Crystal & Space group & System & Theory & Remark & Result \\
\hline
AlB2-type ScB2 & - & Sb_{Sc} defect, 1 in 8 & HSE06 hybrid DFT & - & substitution energy 5.67 eV \\
Y3RhPd2InSn2 & Amm2 & - & HSE06 hybrid DFT & doubtful: it includes the strain energy of another functional's geometry & formation energy -1.08 eV/atom \\
(100) Au4InSi surface & #2 & 8.9 Å film & DFT (PBEsol) & doubtful: the cells may differ in a second way, such as a distortion that only some of them made, so their differences needn't come from the stated change & work function 4.79 eV \\
Zr3Ti3Sn2 & Pm & - & vdW-DF-cx & doubtful: it includes the strain energy of another functional's geometry & formation energy -0.32 eV/atom \\
Sr5Ge2Sb & #69 & Sb_{Ge}^{×} defect, 32-atom cell, from the pure elements & rev-vdW-DF2 & doubtful: it includes the strain energy of another functional's geometry & formation energy -0.62 eV \\
Cd3ZnSe3Te & #6 & Zn_{Cd}^{×} defect (site 1 of 3), 32-atom cell, from the pure elements & DFT (PBEsol) & - & formation energy -0.08 eV \\
YCrPt6 & P4/mmm & neutral Pt vacancy (next to 4 Cr and 8 Pt), 32-atom cell & r2SCAN meta-GGA & - & mean outward shift of the defect site's first shell of neighbours -0.064 Å; largest shift of a host atom 0.080 Å \\
Sc3ZrGa12 & #123 & Vac_{Ga}^{×} defect (site 3 of 5), 32-atom cell & SOGGA & - & density of states within about 0.4 eV of the Fermi level 0.369 states/eV per atom \\
CaCu2O4 & Pmna & - & DFT (PBEsol) & doubtful & mean electronic relative permittivity 7.716; long-wavelength refractive index (mean over directions) 2.778 \\
(001) Ti8ZnSb2 surface & #12 & 19.1 Å film & r2SCAN meta-GGA & - & mean distance to the nearest neighbour 2.775 Å; distance between the film's outermost nuclei 18.16 Å; shortest distance between two atoms 2.713 Å \\
Fe3Ni & #10 & Co_{Fe} defect (8-fold site), 16.7% Co & r2SCAN meta-GGA & - & density of states within about 0.4 eV of the Fermi level 0.640 states/eV per atom; spin polarisation near the Fermi level -59.73 %; net spin moment of the cell 17.49 μB; largest spin moment on one atom 2.937 μB \\
(0001) Ag4In surface & #166 & 11.7 Å film & HSE06 hybrid DFT & doubtful: it includes the strain energy of another functional's geometry & surface energy 0.84 J/m2 \\
Ba2SrTi3O9 & Cmm2 & neutral O vacancy (site 4 of 4), 30-atom cell & r2SCAN meta-GGA & doubtful: the moment doesn't fit the electron count, so bands are partly filled on this k-mesh & net spin moment of the cell 1.654 μB; largest spin moment on one atom 0.223 μB \\
IrCoPbO6 & #149 & Cu_{i}^{×} defect, 27-atom cell & r2SCAN meta-GGA & - & largest shift of a host atom 0.172 Å \\
(110) cubic Ba2CaWO6 surface & - & 11.8 Å film & TM & - & ionization potential 5.04 eV \\
(11-20) NiAgCu4 surface & #164 & 7.8 Å film & DFT (PBEsol) & - & magnetic moment 0.05 μB/atom \\
Nb3Ir & Pm-3n & Lu substituting for Nb, 4.17% Lu & r2SCAN meta-GGA & - & lattice constant a 5.164 Å; mean distance from the doped site to its 14 nearest neighbours 3.033 Å; change in volume per atom 0.885 % \\
BaNi2Si & #194 & Vac_{Si}^{×} defect, 32-atom cell & r2SCAN meta-GGA & - & density of states within about 0.4 eV of the Fermi level 0.659 states/eV per atom \\
In2Ga4Te5Se & - & neutral Te vacancy (site 5 of 5) in a sheet, 36-atom cell, from the pure elements & DFT-LDA & doubtful: it includes the strain energy of another functional's geometry & formation energy 2.43 eV \\
In3Ga3STe5 & #8 & ultrathin sheet, 1 layer & r2SCAN+D3(BJ) & - & formation energy -0.39 eV/atom \\
Ti2Pd9Al & #123 & Zn_{Al} defect, 1 in 4 & DFT (PBEsol) & - & substitution energy 1.23 eV \\
Y6AlTe2 & #189 & Y_{i}^{×} defect, 27-atom cell & r2SCAN+SOC & - & density of states within about 0.4 eV of the Fermi level 0.963 states/eV per atom \\
(10-10) Rb2LiCrBr6 surface & #164 & 18.9 Å film & r2SCAN meta-GGA & - & surface energy 0.11 J/m2 \\
Ag8Sb & #139 & - & r2SCAN meta-GGA & - & volume 18.2 Å³/atom \\